Simulation summary

intermetallic TiNi2Ga5 in I4/mmm, no. 139; r²SCAN; imaginary part of the interband dielectric function at 3 eV: 17; imaginary part of the interband dielectric function at 5 eV: 12
MnTi2Se2S2 in C2/m, no. 12; HSE06; calculated bandgap: 0.5 eV